{"compound": "magnesia", "system": "germanium-for-magnesium substitution (Ge_{Mg}), charge 0, atom: Mg with 6 O at 2.01 to 2.11 Å, 4.3 Å from the defect", "method": "r²SCAN", "net Bader charge on Mg in the ground state [e]": 1.67, "defect-induced change in the Bader charge on magnesium [e]": 0.00}